We ran GGA-PBE on Mg(Si) (q = 0) in Mg2GeSiO6 in R3, No. 146 (supercell of 40 atoms) and found that its M_tot per cell is 2 Bohr magnetons and its largest on-site spin moment is 0.169 Bohr magnetons.
We ran SevenNet-l3i5 (machine-learned potential) on the (100) surface of Ti3MoN2 in Imm2, No. 44 (8.3 Å thick layer) and found that its E_surf is 1.76 J/m2.
When the (100) surface of PdNiSi2 in Pmn2_1, No. 31 (5.1 Å thick layer) is calculated with DFT-LDA, the average DOS within approximately ±0.2 eV of the Fermi level is 0.374 states/eV per atom.
We ran PBE+D3(BJ) on v(Sb) (q = 0) (site 4 of 5) in Ga2Al3Sb5 in Cm, No. 8 (30-atom supercell, referenced to the pure elements) (remark: doubtful: it includes the strain energy of another functional's geometry) and found that its energy of formation is 3.51 eV.